First-principles data

## ordered PbS$_{0.25}$Se$_{0.75}$ (Imma, No. 74)
SCAN results
remark: doubtful: it includes the strain energy of another functional's geometry
energy difference ΔE with respect to the P4/mmm ordered configuration: -0.923 meV atom⁻¹

## YScN2 (Imma)
DFT-PBEsol results
energy difference ΔE with respect to the P4/mmm ordered configuration: -17.83 meV atom⁻¹

## CoNi3Si8 (I4/mmm)
GFN1-xTB (tight binding) results
energy difference ΔE with respect to the P4/mmm ordered configuration: -1.016 meV atom⁻¹

## ordered Sc$_{0.5}$Ga$_{0.5}$N (R-3m, No. 166)
PET-OMAD-S (machine-learned potential) results
energy difference ΔE with respect to the P4/mmm ordered configuration: -58.90 meV atom⁻¹

## TiNbN$_2$ (Fd-3m, No. 227)
DFT-r2SCAN results
remark: doubtful: it includes the strain energy of another functional's geometry
energy difference ΔE with respect to the P4/mmm ordered configuration: -28.26 meV atom⁻¹

## ordered Al$_{0.5}$In$_{0.5}$ (Fd-3m, No. 227)
DFT-PBE results
remark: doubtful
energy difference ΔE with respect to the P4/mmm ordered configuration: 9.929 meV atom⁻¹

## Sn$_3$PbSeS$_3$ (Pm-3m, No. 221)
rVV10 results
remark: doubtful: it includes the strain energy of another functional's geometry
energy difference ΔE with respect to the P4/mmm ordered configuration: -6.571 meV atom⁻¹

## Re$_2$MoO$_9$ (I4/mmm, No. 139), 56% unlike-species pairs, I4/mmm ordering
DFT-r2SCAN results
remark: doubtful: it includes the strain energy of another functional's geometry
energy difference ΔE with respect to the P4/mmm ordered configuration: -5.462 meV atom⁻¹